First-principles data

crystal	symmetry	system	lab value	functional	remark	result
trisilver phosphate	P-3m1	-0.5% [11-20] uniaxial strain	-	PET-OMAD-S (machine-learned potential)	-	total energy per atom referenced to zero strain 0.068 meV atom⁻¹; axial stress under uniaxial loading (tensile positive) -0.336 GPa
KScTe2	R-3m	-	-	GGA-PBEsol	-	reciprocal of the direction-averaged inverse hole effective mass 0.265 m0; polycrystalline shear modulus in the Voigt-Reuss-Hill approximation 19.87 GPa; E_VRH 49.64 GPa; C11 62.64 GPa; C12 17.61 GPa
ScSi2NbO8	I-4m2	-	-	GGA-PBEsol	-	E_form -2.97 eV per atom
BaCoCu2O4	P4/mmm	-	-	PBEsol+SOC	-	electronic DOS in a window of about ±0.2 eV centered on the Fermi energy 0.723 states/eV per atom; highest spin moment of any atom 1.365 μ_B; maximum on-site orbital magnetic moment (absolute value) 0.145 μ_B
MgCd2HgSSe3	Pm	-	-	SG4	-	reciprocal of the direction-averaged inverse hole effective mass 0.197 m0; polycrystalline shear modulus in the Voigt-Reuss-Hill approximation 14.66 GPa; E_VRH 40.22 GPa; highest zone-center phonon frequency of the computed cell 314.7 cm-1; E_mix (ref. Cd3HgSSe3 and Mg3HgSSe3, both Amm2) 0.776 meV atom⁻¹; Poisson's ratio from the Hill-averaged bulk and shear moduli 0.372
TaRu3Al2	P4/mmm	-	-	MS0	-	theoretical energy band gap 0.00 eV
MgHfAu2	Fm-3m	-	-	r²SCAN	-	density 13.48 g/cm³; average nearest-neighbor distance 2.879 Å; unit cell dimension a 6.650 Å; ⟨d_NN⟩ (Au site, 8-fold coordination) 2.879 Å
Ti2NiAu	P4mm	(100) in-plane biaxial strain of +2.4%	-	HSEsol	-	electronic DOS in a window of about ±0.2 eV centered on the Fermi energy 0.481 states/eV per atom; average band velocity magnitude at E_F 4.305 10⁵ m/s; total energy per atom referenced to zero strain 10.91 meV atom⁻¹; avg. in-plane stress (+ = tension) 4.970 GPa
FeGa	Cmcm	-	-	LDA	not the ground state	electronic DOS in a window of about ±0.2 eV centered on the Fermi energy 1.045 states/eV per atom; average band velocity magnitude at E_F 2.268 10⁵ m/s; spin polarization near E_F -56.44 %; highest spin moment of any atom 1.508 μ_B
PbCr2O6	P-31m	-	-	GGA-PBEsol	-	average volume per atom 12.1 Å3/atom
Fe7CoN2	I4/mmm	-	-	HSE	-	average volume per atom 11.3 Å3/atom
ScAgPtZn	F-43m	lattice parameters set to ScRhPtZn values	-	HSE	-	theoretical energy band gap 0.00 eV
ordered Ga0.5Al0.5Sb	C2/m	-	-	r²SCAN	doubtful: the gap is so narrow that the bands may be inverted	reciprocal of the direction-averaged inverse hole effective mass 0.197 m0
Lu3GeSe2	Immm	-	-	HSE	-	average volume per atom 23.1 Å3/atom
In3Al2P2Sb3	R3m	lattice parameters set to Ga3Al2P2Sb3 values	-	PET-MAD-S 1.6 (machine-learned potential)	without LO-TO splitting	highest optical phonon frequency at Γ 471 cm-1
Sr2CdI6	P-31m	at 1.5 GPa	-	HSE06+D3	without LO-TO splitting	highest optical phonon frequency at Γ 148 cm-1
CsCl-type barium monotelluride	-	-	-	r2SCANh	-	theoretical energy band gap 1.65 eV
Rb2ZrCl4Br2	I4/mmm	-	-	HSE	doubtful	reciprocal of the direction-averaged inverse hole effective mass 1.366 m0
TaRuPt4	F-43m	-	-	HSE	-	average volume per atom 16.0 Å3/atom
HfO2	P42/nmc	at 7.5 GPa	HfO2 (phase not stated) at ambient pressure: band gap 5.8 eV (approximate value)	M06-SX	-	theoretical energy band gap 6.76 eV
IrCoCu2Al4	Cmm2	-	-	GGA-PBEsol	-	B_0 174 GPa
HfTiS2Se2	C2/m	-	-	LDA	-	theoretical energy band gap 0.00 eV
BaSr3Mg2As2P2	Cm	-	-	r2SCAN+D3(BJ)	-	reciprocal of the direction-averaged inverse hole effective mass 0.522 m0
Y2LuAlO6	R-3	(10-10) in-plane biaxial strain of -2%	-	GGA-PBEsol	-	total energy per atom referenced to zero strain 8.406 meV atom⁻¹; avg. in-plane stress (+ = tension) -5.704 GPa
Hf2TiSi6	C222	-	-	HSE	-	electronic DOS in a window of about ±0.2 eV centered on the Fermi energy 0.308 states/eV per atom
HfZr3N4Se2	Cm	-	-	evGW0@PBEsol	-	theoretical energy band gap 1.09 eV
TaTiSi	I4/mmm	-	-	r2SCAN+rVV10	-	average volume per atom 15.4 Å3/atom
zinc monoselenide	R3m	(0001) in-plane biaxial strain of +1%	-	GGA-PBEsol	-	total energy per atom referenced to zero strain 1.798 meV atom⁻¹; avg. in-plane stress (+ = tension) 1.272 GPa
Pd5GeP	P4/mmm	-	-	HSE	-	theoretical energy band gap 0.00 eV
MoCu	P2_1/m	-	-	LDA	doubtful: it includes the strain energy of another functional's geometry	E_form 0.17 eV per atom
ordered Mg0.75Zn0.25O	C2/m	(010) in-plane biaxial strain of +0.8%	-	r²SCAN	-	longest O bond length in the first coordination shell 2.146 Å; out-of-plane strain ε_⊥ for the (010) orientation -0.400 %
Co2Ga2Ge	P-3m1	-	-	SCAN	-	electronic DOS in a window of about ±0.2 eV centered on the Fermi energy 0.623 states/eV per atom